At the HSE06 level, a (11-20) slab of rhombohedral ordered Mg0.5Zn0.5Se in R3m, No. 160 (6.1 Å film) shows an electron affinity of 3.13 eV.

According to PBEsol, a (11-20) slab of trigonal CrMnTe2 in P-3m1, No. 164 (4.1 Å film) has a net moment of 1.86 μB/atom.